the RPA on a reaction (on r2SCAN's orbitals) predicts that orthorhombic Ni2RuSc6 in No. 71 has a RPA energy release (−ΔE) for the H2 uptake reaction of 2.08 eV per molecule.

the RPA on a reaction (on r2SCAN's orbitals, with some energies from r2SCAN) predicts that orthorhombic MnZr5 in No. 65 (remark: with the correction of another form of a product) has a RPA energy release (−ΔE) for the H2 uptake reaction of 1.91 eV per molecule.